The reaction [C2H5O]* + RuCp2 → C5H5* + [C2H5O]Ru(C5H5) (RuCp2 = bis(cyclopentadienyl)ruthenium) at a full inhibitor layer of ethanol (bound by EtOH → C2H5O* + ½ H2; 5.7 per nm²) on clean (0001) facet of Ru (supercell area 1.57 nm², p_gas = 10 Pa) was studied in transition-state theory on rev-vdW-DF2//r²SCAN+rVV10 (remark: not checked against measurements; a lower path may exist; from a constrained structure, not a true saddle; with estimated vibrations), where its log10 of the net turnover frequency in s⁻¹ at 150 °C, neglecting competing reactions equals -37.6, its log10 of the net turnover frequency in s⁻¹ at 250 °C, neglecting competing reactions equals -30.5 and its log10 of the net turnover frequency in s⁻¹ at 350 °C, neglecting competing reactions equals -25.6. The reaction Ru(dmbd)(CO)3 → Ru(dmbd)(CO)2* + CO* (Ru(dmbd)(CO)3 = tricarbonyl(2,3-dimethylbutadiene)ruthenium) on clean (111) facet of Pt (supercell area 1.07 nm², p_gas = 10 Pa) was studied in transition-state theory on rev-vdW-DF2//r²SCAN+rVV10 (remark: this method missed its lab check on sticking probabilities; its electronic state is in doubt; the adsorbed molecule has a nearly broken bond), where its log10 of the net turnover frequency in s⁻¹ at 150 °C, neglecting competing reactions equals 4.2, its log10 of the net turnover frequency in s⁻¹ at 250 °C, neglecting competing reactions equals 4.1, its log10 of the net turnover frequency in s⁻¹ at 350 °C, neglecting competing reactions equals 4.1 and its log10 of the net turnover frequency in s⁻¹ at 450 °C, neglecting competing reactions equals 4.1. Within transition-state theory on HSE06-D3(BJ)//r²SCAN+rVV10, the reaction Mo(NtBu)2(NMe2)2 → Mo(NtBu)2(NMe2)* + NMe2* (with further changes of bonds; Mo(NtBu)2(NMe2)2 = bis(tert-butylimido)bis(dimethylamido)molybdenum) on Cu₂O(100) with 5.6 bridging OH per 100 Å² (model for the native oxide on copper) (supercell area 1.43 nm², p_gas = 10 Pa) (remark: r2SCAN+rVV10 missed its lab check on sticking probabilities; a lower path may exist; other bonds change too; the product can fall back, so it assumes a further step that takes 1 s; with estimated vibrations) is found to have a log10 of the net turnover frequency in s⁻¹ at 150 °C, neglecting competing reactions of -1.5, a log10 of the net turnover frequency in s⁻¹ at 250 °C, neglecting competing reactions of -2.3, a log10 of the net turnover frequency in s⁻¹ at 350 °C, neglecting competing reactions of -4.0 and a log10 of the net turnover frequency in s⁻¹ at 450 °C, neglecting competing reactions of -6.1. Within transition-state theory on HSE06-D3(BJ)//r²SCAN+rVV10, the reaction O-H* + HfCl4 → O-HfCl3* + HCl at a full inhibitor layer of butanethiol (bound by BuSH + OH* → C4H9S* + H2O; 3.0 per nm²), less one molecule per cell, on hydroxylated monoclinic ZrO2(-111), with 4.5 bridging OH per nm² (1.33 nm² cell, gas at 10 Pa) (remark: not checked against measurements; from a constrained structure, not a true saddle; the products lie above the transition state; with estimated vibrations) is found to have a log10 of the net turnover frequency in s⁻¹ at 150 °C, neglecting competing reactions of 0.8, a log10 of the net turnover frequency in s⁻¹ at 250 °C, neglecting competing reactions of 3.5 and a log10 of the net turnover frequency in s⁻¹ at 350 °C, neglecting competing reactions of 4.1. Within transition-state theory on HSE06-D3(BJ)//r²SCAN+rVV10, the reaction Ge-H* + SiMe3(NMe2) → Ge-SiMe3* + HNMe2 (SiMe3(NMe2) = (dimethylamino)trimethylsilane) on Si0.5Ge0.5(100), with OH on each dimer's Si and H on its Ge, on alternate sides of the row (supercell area 1.22 nm², p_gas = 10 Pa) (remark: r2SCAN+rVV10 missed its lab check on sticking probabilities; one random arrangement of the alloy; with estimated vibrations) is found to have a log10 of the net turnover frequency in s⁻¹ at 150 °C, neglecting competing reactions of -6.6, a log10 of the net turnover frequency in s⁻¹ at 250 °C, neglecting competing reactions of -5.8, a log10 of the net turnover frequency in s⁻¹ at 350 °C, neglecting competing reactions of -5.2 and a log10 of the net turnover frequency in s⁻¹ at 450 °C, neglecting competing reactions of -4.8. Within transition-state theory on r²SCAN+rVV10, the reaction N-H* + Ru(EtCp)2 → N-Ru(EtCp)* + EtCpH (Ru(EtCp)2 = bis(ethylcyclopentadienyl)ruthenium) at a full inhibitor layer of HCOOH (bound by HCOOH + NH2* → CHO2* + NH3; 4.3 per nm²) on a-Si₃N₄ with an areal density of 4.3 per nm² for NH₂ and 4.3 per nm² for NH (supercell area 1.16 nm², p_gas = 10 Pa) (remark: not checked against measurements; its edge-sharing tetrahedra may be unusually reactive; one patch of a glass that a learned potential made; the slab has a lower form; with estimated vibrations) is found to have a log10 of the net turnover frequency in s⁻¹ at 150 °C, neglecting competing reactions of -23.4, a log10 of the net turnover frequency in s⁻¹ at 250 °C, neglecting competing reactions of -19.1 and a log10 of the net turnover frequency in s⁻¹ at 350 °C, neglecting competing reactions of -16.2. Within transition-state theory on ωB97M-V//r²SCAN+rVV10, the reaction O-H* + AlMe2(OiPr) → O-AlMe(OiPr)* + CH4 (AlMe2(OiPr) = isopropoxodimethylaluminium) at a full inhibitor layer of acetic acid (bound by AcOH + OH* → C2H3O2* + H2O; 3.4 per nm²), less one molecule per cell, on amorphous SiO₂ with 4.1 OH/nm² (supercell area 1.45 nm², p_gas = 10 Pa) (remark: not checked against measurements; one patch of a glass that a learned potential made; the slab has a lower form; with estimated vibrations) is found to have a log10 of the net turnover frequency in s⁻¹ at 150 °C, neglecting competing reactions of 1.4, a log10 of the net turnover frequency in s⁻¹ at 250 °C, neglecting competing reactions of 1.2 and a log10 of the net turnover frequency in s⁻¹ at 350 °C, neglecting competing reactions of 0.6. Within transition-state theory on optB88-vdW//r²SCAN+rVV10, the reaction tBuCOOH → O2CtBu* + H* (by O-H scission; tBuCOOH = pivalic acid) on amorphous HfO2 with 6.7 OH per nm² (1.19 nm² cell, gas at 10 Pa) (remark: r2SCAN+rVV10 missed its lab check on sticking probabilities; a lower path may exist; an unconfirmed saddle; one patch of a glass that a learned potential made; other bonds change too; the product can fall back, so it assumes a further step that takes 1 s; with estimated vibrations) is found to have a log10 of the net turnover frequency in s⁻¹ at 150 °C, neglecting competing reactions of 0.9, a log10 of the net turnover frequency in s⁻¹ at 250 °C, neglecting competing reactions of 0.6, a log10 of the net turnover frequency in s⁻¹ at 350 °C, neglecting competing reactions of -1.1 and a log10 of the net turnover frequency in s⁻¹ at 450 °C, neglecting competing reactions of -2.9. The reaction Ru(tmm)(CO)3 → Ru(tmm)(CO)2* + CO (Ru(tmm)(CO)3 = tricarbonyl(trimethylenemethane)ruthenium) at a full inhibitor layer of acetic acid (bound by AcOH + OH* → C2H3O2* + H2O; 5.4 per nm²), less one molecule per cell, on amorphous Al₂O₃ with 7.2 OH/nm² (supercell area 1.11 nm², p_gas = 10 Pa) was studied in transition-state theory on HSE06-D3(BJ)//r²SCAN+rVV10 (remark: not checked against measurements; from a constrained structure, not a true saddle; one patch of a glass that a learned potential made; the final products' energy is unknown; the reference layer relaxed to a lower form; the slab has a lower form; with estimated vibrations), where its log10 of the net turnover frequency in s⁻¹ at 150 °C, neglecting competing reactions equals -34.4, its log10 of the net turnover frequency in s⁻¹ at 250 °C, neglecting competing reactions equals -27.9 and its log10 of the net turnover frequency in s⁻¹ at 350 °C, neglecting competing reactions equals -23.4. The reaction MoO2Cl* + H2 → MoHOCl(OH)* on amorphous TiO₂ surface of 4.1 OH/nm² carrying the O-MoO₂Cl* product of the MoO₂Cl₂ step O-H* + MoO₂Cl₂ → O-MoO₂Cl* + HCl (supercell area 1.46 nm², p_gas = 10 Pa) was studied in transition-state theory on rev-vdW-DF2//r²SCAN+rVV10 (remark: not checked against measurements; one patch of a glass that a learned potential made; the precursor's own reaction is doubtful; the product can fall back, so it assumes a further step that takes 1 s; with estimated vibrations), where its log10 of the net turnover frequency in s⁻¹ at 150 °C, neglecting competing reactions equals -16.4, its log10 of the net turnover frequency in s⁻¹ at 250 °C, neglecting competing reactions equals -14.9, its log10 of the net turnover frequency in s⁻¹ at 350 °C, neglecting competing reactions equals -14.4 and its log10 of the net turnover frequency in s⁻¹ at 450 °C, neglecting competing reactions equals -14.1. The reaction tBuCOOH → O2CtBu* + H* (by O-H scission, with the H going to the surface's N; tBuCOOH = pivalic acid) on clean (100)-oriented TiN surface (supercell area 1.16 nm², p_gas = 10 Pa) was studied in transition-state theory on r²SCAN+rVV10 (remark: this method missed its lab check on sticking probabilities; no saddle was found; the product can fall back, so it assumes a further step that takes 1 s), where its log10 of the net turnover frequency in s⁻¹ at 150 °C, neglecting competing reactions equals 4.4, its log10 of the net turnover frequency in s⁻¹ at 250 °C, neglecting competing reactions equals 4.3, its log10 of the net turnover frequency in s⁻¹ at 350 °C, neglecting competing reactions equals 2.2 and its log10 of the net turnover frequency in s⁻¹ at 450 °C, neglecting competing reactions equals 0.0. The reaction [C2H5O]* + MoCl5 → Cl* + [C2H5O]MoCl4* at a full inhibitor layer of ethanol (bound by EtOH → C2H5O* + ½ H2; 6.7 per nm²), less one molecule per cell, on clean (110) facet of W (supercell area 1.48 nm², p_gas = 10 Pa) was studied in transition-state theory on r²SCAN+rVV10 (remark: not checked against measurements; each molecule is taken to wait as the bound ion; from a constrained structure, not a true saddle; the adsorbed precursor is ionized, so this holds only at about one per cell; the reference layer relaxed to a lower form; the separated products may be too high; the top may be a constrained point on the way into the layer; with estimated vibrations), where its log10 of the net turnover frequency in s⁻¹ at 250 °C, neglecting competing reactions equals 3.3, its log10 of the net turnover frequency in s⁻¹ at 400 °C, neglecting competing reactions equals 4.1 and its log10 of the net turnover frequency in s⁻¹ at 550 °C, neglecting competing reactions equals 4.0. Within transition-state theory on optB88-vdW//r²SCAN+rVV10, the reaction O-H* + Ru(EtCp)2 → O-Ru(EtCp)* + EtCpH (Ru(EtCp)2 = bis(ethylcyclopentadienyl)ruthenium) at a full inhibitor layer of (dimethylamino)trimethylsilane (bound by SiMe3(NMe2) + H* → SiC3H9* + C2H7N; 3.9 per nm²) on amorphous Ta₂O₅ with 4.7 OH/nm² (supercell area 1.27 nm², p_gas = 10 Pa) (remark: not checked against measurements; crowded by its periodic images; from a constrained structure, not a true saddle; one patch of a glass that a learned potential made; the final products' energy is unknown; the slab has a lower form; with estimated vibrations) is found to have a log10 of the net turnover frequency in s⁻¹ at 150 °C, neglecting competing reactions of -71.5, a log10 of the net turnover frequency in s⁻¹ at 250 °C, neglecting competing reactions of -58.3 and a log10 of the net turnover frequency in s⁻¹ at 350 °C, neglecting competing reactions of -49.3. Within transition-state theory on optB88-vdW//r²SCAN+rVV10, the reaction [C5H13O2Si]* + Ru(EtCp)2 → EtCp* + [C5H13O2Si]Ru(EtCp)* (Ru(EtCp)2 = bis(ethylcyclopentadienyl)ruthenium) at a full inhibitor layer of trimethoxy(propyl)silane (bound by Si(nPr)(OMe)3 → SiC5H13O2* + CH2O* + ½ H2; 2.0 per nm²) on clean (110) facet of Mo (supercell area 1.54 nm², p_gas = 10 Pa) (remark: not checked against measurements; from a constrained structure, not a true saddle; the final products' energy is unknown; with estimated vibrations) is found to have a log10 of the net turnover frequency in s⁻¹ at 150 °C, neglecting competing reactions of -37.8, a log10 of the net turnover frequency in s⁻¹ at 250 °C, neglecting competing reactions of -30.9 and a log10 of the net turnover frequency in s⁻¹ at 350 °C, neglecting competing reactions of -26.2. Within transition-state theory on optB88-vdW//r²SCAN+rVV10, the reaction Hf(OtBu)4 → C16H35HfO4* + H* (by C-H scission; Hf(OtBu)4 = tetrakis(tert-butoxo)hafnium) at a full inhibitor layer of butanethiol (bound by BuSH → C4H9S* + ½ H2; 6.1 per nm²) on bare Cu(111) (1.48 nm² cell, gas at 10 Pa) (remark: not checked against measurements; a surface atom is drawn up, over an unknown barrier; from a constrained structure, not a true saddle; the final products' energy is unknown; with estimated vibrations) is found to have a log10 of the net turnover frequency in s⁻¹ at 150 °C, neglecting competing reactions of -41.3, a log10 of the net turnover frequency in s⁻¹ at 250 °C, neglecting competing reactions of -34.5 and a log10 of the net turnover frequency in s⁻¹ at 350 °C, neglecting competing reactions of -29.8. The reaction GeH4 → GeH3* + H* (opening one of the surface's Si-Si bonds) on Si(100)-2×1:Cl, with a single Cl on every dimer atom (supercell area 1.18 nm², p_gas = 10 Pa) was studied in transition-state theory on HSE06-D3(BJ)//r²SCAN+rVV10 (remark: r2SCAN+rVV10 missed its lab check on sticking probabilities; an approximate top, which may be no true saddle; the product can fall back, so it assumes a further step that takes 1 s), where its log10 of the net turnover frequency in s⁻¹ at 150 °C, neglecting competing reactions equals -20.9, its log10 of the net turnover frequency in s⁻¹ at 250 °C, neglecting competing reactions equals -16.5, its log10 of the net turnover frequency in s⁻¹ at 350 °C, neglecting competing reactions equals -14.2 and its log10 of the net turnover frequency in s⁻¹ at 450 °C, neglecting competing reactions equals -13.7.